Within DFT-r2SCAN, SnNiAgS4 (Imma, No. 74) is found to have a mean net atomic charge of Ag from Bader analysis of 0.46 e, a mean net atomic charge of Ni from Bader analysis of 0.84 e, a mean net atomic charge of Sn from Bader analysis of 1.67 e and a mean net atomic charge of S from Bader analysis of -0.74 e.